DFT results

Experimentally, PdTe2 (P-3m1) has a formation enthalpy of -75.75 kJ/mol (298.15 K, solution calorimetry). palladium ditelluride [Pa-3, cubic] was studied in PW91 (remark: doubtful: it includes the strain energy of another functional's geometry), where its formation energy equals -0.27 eV/atom. Within revTPSS, InGa2P2As [Imm2] (remark: doubtful: it includes the strain energy of another functional's geometry) is found to have a formation energy of -0.26 eV/atom. Within DFT-PBEsol, Hf3ZrO8 [P2_1, monoclinic] is found to have a formation energy of -3.65 eV/atom. Within DFT (LDA), SnGe7Si4 [P3m1] is found to have a formation energy of 0.07 eV/atom. Sn4TeSSe6 [Cm, monoclinic] was studied in r²SCAN+D3(BJ) (remark: doubtful: it includes the strain energy of another functional's geometry), where its formation energy equals -0.41 eV/atom. HfSnS2Se2 [P2/m, monoclinic] was studied in PBE+D3(BJ), where its formation energy equals -0.94 eV/atom. Ba2SnPbZr4O12 [Amm2, orthorhombic] was studied in MACE-MPA-0 (machine-learned potential), where its formation energy equals -2.98 eV/atom. Within DFT-PBE, TaRe [Cmmm] (remark: doubtful: it includes the strain energy of another functional's geometry) is found to have a formation energy of -0.16 eV/atom. Within PET-MAD-S 1.6 (machine-learned potential), an atomically thin sheet of Ga6Te4SeS is found to have a formation energy of -0.51 eV/atom. Pd4SnPbGe2 [Cc, monoclinic] was studied in DFT (r2SCAN) (remark: doubtful: it includes the strain energy of another functional's geometry), where its formation energy equals -0.41 eV/atom. Within DFT-PBE, La2IrAgSb2 [R3m, rhombohedral] is found to have a formation energy of -0.78 eV/atom. In experiments on Si3N4 (phase not stated), the formation enthalpy is -787.8 kJ/mol (298.15 K). Within DFT-PBE, willemite-II Si3N4 [I-43d] (remark: doubtful: it includes the strain energy of another functional's geometry) is found to have a formation energy of -0.90 eV/atom.